| formula | symmetry | case | method | remark | result |
|---|---|---|---|---|---|
| orthorhombic K2NiAs2 | Cmcm, No. 63 | ε_biax = +1.2% in the (100) plane | LDA | doubtful: the gap is so narrow that the bands may be crossed or inverted | calculated smallest valence-to-conduction band gap at the same k-point 0.146 eV |
| hexagonal Mg4As2S | P-6m2, No. 187 | P-6m2 atomic arrangement with 50% mixed pairs | HSE06 | - | calculated band gap 0.00 eV |